Calculated properties

A pair made of a substitutional Pt atom and a substitutional S atom in Si (defect charge 0, total spin 1, approximate point group C3v) was studied in DD-PBE0 on HSE06 geometries (remark: the ground state is unsure; sensitive to the k-mesh), where its net spin on all the Pt atoms equals 0.44 electrons, its net spin on all the S atoms equals 0.05 electrons and its net spin on all the Si atoms equals 1.51 electrons.